DFT results

r²SCAN predicts that TaCoNiPt in Pmmm has an elastic constant (C44) of 134 GPa, an elastic constant (C55) of 156 GPa and an elastic constant (C66) of 167 GPa.
r²SCAN gives NaClO2 in C2/c, No. 15 an elastic constant (C11) of 86.4 GPa, an elastic constant (C12) of 19.2 GPa, an elastic constant (C13) of 21.2 GPa, an elastic constant (C22) of 42.5 GPa, an elastic constant (C23) of 6.7 GPa and an elastic constant (C33) of 52.4 GPa.